Simulation summary

According to r2SCAN, Sc8Al2Sn (C2/m) has an enthalpy of formation of -0.33 eV atom⁻¹.